DFT results

Calculations on the point defect Ta<sub>i</sub> in β-Si<sub>3</sub>N<sub>4</sub> (charge +2, spin 3/2, about S6 symmetry, nucleus: Ta with 6 N at 2.37 Å, part of the defect and with the most spin) with hybrid DFT (HSE06) (remark: transition-metal guests' couplings missed their lab check; much of the isotropic part may be the PAW potential's error; the PAW potential made test molecules' isotropic parts too large; the orbital term is left out, and may be large; the isotropic part lacks core polarization; in a test radical the isotropic part was over 25% off the all-electron value) yield an isotropic ¹⁸¹Ta hyperfine coupling a of 225 MHz.